Compound	Space group	Case	Method	Remark	Result
cuprite (Cu2O)	-	oxygen divacancy, charge 0, atom: Cu with 1 O at 1.96 Å and 3 Cu at 2.45 to 2.46 Å, 1.5 Å from the defect	PBEsol ΔSCF on r²SCAN geometries	such values missed their lab check, which had only other elements; less sure, as charge may have moved towards the hole	Cu 2p core-level shift relative to the perfect crystal -0.11 eV
diamond cubic Si	-	substitutional In next to an interstitial Cu atom, charge 0, atom: Cu with 9 Si at 2.41 to 2.85 Å and 1 In at 2.69 Å, part of the defect	HSE06 ΔSCF on r²SCAN geometries	such values missed their lab check, which had only other elements; one k-point can split like atoms by about 0.3 eV	Cu 2p core-level binding energy shift relative to interstitial Cu in charge state +1 -0.52 eV
zinc-blende GaAs	F-43m	interstitial Cu, charge +1, atom: Cu with 4 As at 2.50 to 2.51 Å and 6 Ga at 2.87 to 2.89 Å, part of the defect	PBEsol ΔSCF on r²SCAN geometries	such values missed their lab check, which had only other elements; one k-point can split like atoms by about 0.3 eV	ΔEB(Cu 2p) relative to Cu_Ga (q = -2) 1.50 eV
α-quartz SiO2	P3221	C on Si's site next to interstitial Cu, charge +1, atom: Cu with 4 O at 2.06 to 2.14 Å and 1 C at 2.66 Å, part of the defect	HSE06 ΔSCF on r²SCAN geometries	such values missed their lab check, which had only other elements	Cu 2p core-level binding energy shift relative to interstitial Cu in charge state +1 -0.48 eV